{"formula": "Ca2 Ni4 P3 Zn1", "sg": "#115", "case": "neutral nickel vacancy (V(Ni)) (site 2 of 3), pure-element reservoirs, 30-atom supercell", "xc": "OFR2", "remark": "doubtful: it includes the strain energy of another functional's geometry", "defect formation energy [eV]": 0.99}
{"formula": "Hf1 Se2 Ta1 Te2", "sg": "#2", "case": "neutral tellurium vacancy (V(Te)) (next to 1 Hf and 2 Ta), pure-element reservoirs, 24-atom supercell", "xc": "optPBE-vdW", "remark": "doubtful: it includes the strain energy of another functional's geometry", "defect formation energy [eV]": 2.19}
{"formula": "Mn1 Mo1 P2", "sg": "#194", "case": "neutral phosphorus vacancy (V(P)), pure-element reservoirs, 32-atom supercell", "xc": "PET-OMat-S (machine-learned potential)", "defect formation energy [eV]": 2.45}
{"formula": "Hf1 Mo2 N4 Nb1", "sg": "#156", "case": "neutral molybdenum vacancy (V(Mo)) (site 1 of 2), pure-element reservoirs, 32-atom supercell", "xc": "PET-OMat-S (machine-learned potential)", "defect formation energy [eV]": -0.67}
{"formula": "HfZr2TiS8", "sg": "Cm", "case": "neutral Hf-on-Zr antisite (site 2 of 2), 24-atom cell, from the pure elements", "xc": "PET-OMat-S+D3(BJ) (machine-learned potential)", "defect formation energy [eV]": -0.12}
{"formula": "ordered Sn0.4375Ge0.375Si0.1875", "sg": "#6", "case": "neutral germanium on the silicon site (Ge(Si)) (site 1 of 3), pure-element reservoirs, 32-atom supercell", "xc": "BEEF-vdW", "remark": "doubtful: it includes the strain energy of another functional's geometry", "defect formation energy [eV]": -0.10}
{"formula": "B1 Y1", "sg": "#63", "case": "neutral interstitial hydrogen (H(i)), 36-atom cell, B-rich growth conditions", "xc": "vdW-DF3-opt2", "remark": "doubtful: it includes the strain energy of another functional's geometry", "defect formation energy [eV]": -0.88}
{"formula": "Hf1 N8 Nb5 Ta2", "sg": "#1", "case": "neutral nitrogen vacancy (V(N)) (site 1 of 8), pure-element reservoirs, 32-atom supercell", "xc": "r2SCAN+SOC", "remark": "doubtful: it includes the strain energy of another functional's geometry", "defect formation energy [eV]": 3.00}
{"formula": "Ag1 Cu1 Mg3 Rh1 Y3", "sg": "#143", "case": "neutral magnesium vacancy (V(Mg)), pure-element reservoirs, 27-atom supercell", "xc": "optPBE-vdW", "remark": "doubtful: it includes the strain energy of another functional's geometry", "defect formation energy [eV]": 1.31}
{"formula": "stannite-type CuMn2InSe4", "sg": "#121", "case": "neutral manganese interstitial (Mn(i)), pure-element reservoirs, 32-atom supercell", "xc": "DFT (PBEsol)", "defect formation energy [eV]": 1.61}
{"formula": "Au14 In1 Pd1", "sg": "#38", "case": "neutral gold vacancy (V(Au)) (site 2 of 7), pure-element reservoirs, 32-atom supercell", "xc": "DFT (PBEsol)", "defect formation energy [eV]": 0.71}
{"formula": "Ba2 Ga1 Te4", "sg": "#11", "case": "neutral interstitial hydrogen (H(i)), pure-element reservoirs, 28-atom supercell", "xc": "DFT (PBEsol)", "remark": "doubtful", "defect formation energy [eV]": 1.12}
{"formula": "Ba2 Bi1 Ca2 O1 P1", "sg": "#107", "case": "neutral barium vacancy (V(Ba)) (14-fold site), pure-element reservoirs, 35-atom supercell", "xc": "r2SCAN+D3(BJ)-ATM", "remark": "doubtful: it includes the strain energy of another functional's geometry", "defect formation energy [eV]": 4.28}
{"formula": "Fe6 Ge6 Mg1", "sg": "#191", "case": "neutral iron on the germanium site (Fe(Ge)) (site 2 of 3), pure-element reservoirs, 39-atom supercell", "xc": "MACE-MPA-0 (machine-learned potential)", "defect formation energy [eV]": 0.91}
{"formula": "TaRh2Ni", "sg": "P4/mmm", "case": "neutral Rh-on-Ni antisite, 32-atom cell, from the pure elements", "xc": "SevenNet-0 (machine-learned potential)", "defect formation energy [eV]": -0.48}
{"formula": "Ir1 Nb1 Ni4", "sg": "#216", "case": "neutral nickel on the iridium site (Ni(Ir)), pure-element reservoirs, 24-atom supercell", "xc": "r2SCAN meta-GGA", "defect formation energy [eV]": 0.64}